Calculated properties

Task: estimate the r2SCAN meta-GGA result for TaSnSi2CGe3 (Cm).
Answer: average first-shell bond length around the Ta site 2.008 angstrom